First-principles data

YCr2Si2 in I4/mmm by DFT (PBE) → maximum local moment m_max 1.95 μB, magnetisation μ_0M 0.00 T, magnitude of the spin polarisation of the Fermi-level density of states 0.0 %, min(E_non-FM) − E_FM -153 meV per magnetic atom
orthorhombic BaPa2O6 in #71 by HSE06 hybrid DFT → calculated band gap 4.14 eV
Mn2F7 in C2 by r2SCAN+rVV10 → maximum local moment m_max 2.99 μB, magnetisation μ_0M 0.00 T, min(E_non-FM) − E_FM -2.2 meV per magnetic atom
chalcopyrite BeGeN2 by r2SCAN meta-GGA → volumetric mass density 4.95 g/cm³, ΔE vs. competing phases 6 meV atom⁻¹, energy of cohesion 5.07 eV per atom
orthorhombic MnFe2B4 in #71 by r2SCAN meta-GGA → net spin moment 0.00 μB/atom
monoclinic LiLuO2 in #14, compare: structure by DFT-LDA → LDA equilibrium volume 9.86 Å³/atom, E_f (LDA) -3.228 eV per atom
rhombohedral ordered Cs0.5Rb0.5At in #166 by HSE06 hybrid DFT → calculated minimum direct energy gap 3.96 eV
MgS2O7 in P21 by DFT (PBE) → volumetric mass density 2.33 g/cm³, ΔE vs. competing phases -68 meV atom⁻¹, energy of cohesion 4.58 eV per atom
rhombohedral MnMo2O7 in #166 by r2SCAN+U (remark: the magnetic order is undecided) → maximum local moment m_max 4.21 μB, magnetisation μ_0M 0.27 T, min(E_non-FM) − E_FM -0.2 meV per magnetic atom
BaMg3Se4 in P-3m1 by r2SCAN meta-GGA → formation enthalpy -1.59 eV per atom
KBaSb in Pnma by DFT (PBE) → cell volume per atom 43.8 Å³/atom
monoclinic NaAgBi2Te4 in #10 by Slack's formula on r2SCAN+rVV10's elastic constants → lattice thermal conductivity at room temperature from the Slack model 1.7 W/mK